Pt [Fm-3m], Au solute substituting for Pt at the 60° dislocation with Burgers vector 1/2⟨110⟩, b = 1/2⟨110⟩, ξ ∥ ⟨110⟩, (111) glide plane, defect repeated periodically every 8.3 Å along the line by DFT-PBEsol => nearest-neighbor distance of Au at the dislocation core 2.71 Å, q_Löwdin(Au) at the dislocation core 0.40 e, distance of the lowest-energy site from the dislocation core centre 2.2 Å, excess Voronoi cell volume at its preferred segregation site in the solute-free core 7.7 %
an extra Au atom in fluorosilicate glass (SiOF) with 7% F, charge +1, mean over cells' lowest sites by DFT-r2SCAN (remark: this method missed its lab check; the glass is a bond-switching model) => d_min(Au–X), X = any neighbouring atom 2.06 Å
Si [Fd-3m], Au on Si's site at the 90° Shockley partial, Burgers vector 1/6⟨112⟩, line along ⟨110⟩, glide plane (111), core structure: glide set, with the single-period reconstruction, one defect per 15.4 Å of line by DFT-r2SCAN => distance between gold and its closest atom in the bulk, charge 0 2.42 Å, Löwdin partial charge of Au in the bulk for the 0 charge state 0.69 e, local magnetic moment of Au in the bulk host, charge state 0 (Hirshfeld partitioning) 0.56 μB, V_rel in bulk (charge state 0) 3.2 Å3